Computed values

YScSb (P4/nmm), (001) surface; r2SCAN+rVV10; surface energy: 1.00 J/m2
SrTe3O8(100) surface (P4_2/m); r2SCAN (remark: may be polar); surface energy: 0.81 J/m2